DFT results

Within r2SCAN, HgS (P63/mmc) is found to have a R at 589 nm of 24.08 %, a refractive index at 589 nm of 2.582, an extinction coefficient at 589 nm of 0.880, a refractive index at 193 nm of 1.569 and an extinction coefficient at 193 nm of 1.253. In experiments on HgS (phase not stated), the refractive index is 2.85.

Within PBEsol, Ga6PAs5 (Cm) (-1% biaxial strain in the (010) plane) is found to have a volume of 22 Å^3/atom.

As₂GaIn₃Sb₂ (Pm, monoclinic) was studied in r²SCAN+rVV10, where its R at 589 nm equals 39.42 %, its refractive index at 589 nm equals 4.228 and its extinction coefficient at 193 nm equals 2.348.

Within PBEsol+D3, C₁₀H₁₆N₂O₃Se₄ (C2/c, monoclinic) (on the lattice of C10H16N2O3S4) is found to have a computed E_g (direct) of 2.406 eV.

Within HSE06, Ge₅In₂Sn₃Sr₄Zn₆ (Fmm2, orthorhombic) is found to have an E_f of -0.3 eV/atom.

Within HSE06, CaN₄Sr (C2, monoclinic) is found to have an E_f of -0.3 eV/atom.

Hg₂SSe₃Zn₂ (P3m1, trigonal) was studied in B3PW91, where its computed bandgap equals 1.1 eV.

Within PBEsol, As₂CoZr₂ (P6₃/mmc, hexagonal) (remark: doubtful) is found to have a near-E_F spin polarization of -25.91 %.

Within HSE06, M-NbO₄Y (+2.25% shear strain between [100] and [010]) is found to have an electron effective mass of 1.28 m_e.

K2CuC2O6 (Fdd2) was studied in PBEsol, where its maximum atom-resolved spin moment equals 0.586 Bohr magnetons.

Within r2SCAN, Cd₄HgTe₆Zn (P3m1, trigonal) is found to have a volume of 34 Å^3/atom.

Within rev-vdW-DF2, Mg3RuPd2InPb2 (Amm2) is found to have an electronic DOS in a window of about ±0.2 eV centered on the Fermi energy of 0.463 states/eV per atom.

GeO₄Si (I4₁md, tetragonal) (+3% biaxial strain in the (001) plane, other dimensions held) was studied in rigid-ion Morse (force field), where its ΔE vs. the undeformed cell equals 25.79 meV per atom and its average in-plane stress (tensile positive) equals 13.88 GPa.

Within r2SCAN, SSeTeZn₃ (Imm2, orthorhombic) (-3% uniaxial strain along [010]) is found to have an electron effective mass of 0.14 m_e.

Hg3SSe2 (P3m1) (+2% uniaxial strain along [0001]) was studied in r2SCAN, where its ⟨ε_⊥⟩ equals -0.645 %.

Within r2SCAN, AlMo₅Ti (Fmm2, orthorhombic) (remark: doubtful: the k-mesh, or the interpolation on it, may be too coarse) is found to have a cell parameter a of 3.178 Å and a b-axis lattice constant of 4.467 Å.

Within G0W0+BSE, KLiMg₃O₄ (Cm, monoclinic) is found to have an E_B of the lowest-lying direct exciton of 0.770 eV, an optical gap (lowest bright exciton) of 5.215 eV and a RI at 589 nm (incl. excitons) of 1.693.

LiH₄PCO₃ (P2₁/c, monoclinic) (-2.4% uniaxial strain along [010]) was studied in HSE06+D3(BJ), where its computed E_g (direct) equals 7.946 eV, its reciprocal of the direction-averaged inverse hole effective mass equals 4.280 m_e, its ΔE vs. the undeformed cell equals 0.689 meV per atom and its σ_uniaxial (tensile > 0) equals -0.958 GPa.

Within MS-PBEl, C5H9NO6S (P-1) is found to have a computed bandgap of 3.6 eV.

Within SevenNet-0 (machine-learned potential), Cr3Te4 (R-3) is found to have an elastic tensor component C44 of 18.65 GPa, a Poisson's ratio ν_H in the Hill approximation of 0.239, a polycrystalline longitudinal elastic wave velocity v_l of 2.362 km/s, a polycrystalline transverse sound velocity of 1.383 km/s and a Debye temperature from elastic constants of 158.0 K.

Hg₂PdZn₂ (R3̄m, rhombohedral) was studied in r2SCAN, where its electronic DOS in a window of about ±0.2 eV centered on the Fermi energy equals 0.272 states/eV per atom.

Within rVV10, Li2ReCl6 (P-31m) (on the lattice of Li2ReBr6) is found to have a K_0 of 4 GPa.

Within OFR2, Nb3B2 (P4/mbm) is found to have an electronic DOS in a window of about ±0.2 eV centered on the Fermi energy of 0.267 states/eV per atom.

Within LMBJ, AlHf₂NbO₈ (I4̄m2, tetragonal) is found to have a reciprocal of the direction-averaged inverse hole effective mass of 2.829 m_e.